First-principles data

B2Ca2GeO7 (No. 113)
functional: DFT (r2SCAN)
average volume per atom: 10.5 Å^3/atom

C4MgO16Zn7 (No. 6)
functional: DFT (r2SCAN)
average volume per atom: 9.3 Å^3/atom

TiSeS (P21/m)
functional: rev-vdW-DF2
average volume per atom: 20.3 Å^3/atom

CrUO5(SO4) (P21/c)
functional: r²SCAN+rVV10
average volume per atom: 15.9 Å^3/atom